Calculated properties

LAK on r2SCAN geometries gives a Ga atom (bonded to 4 O at 1.83 to 1.90 Å) in amorphous InGaZnO4 (defect-free, quenched sample 7) (remark: such values missed their lab check; a learned potential made the glass) a quadrupole coupling C_Q of ⁷¹Ga of -14.4 MHz.